Computed values

PbSrBiSbO6 (space group F-43m) | AM05 | electron band mass: 0.31 m0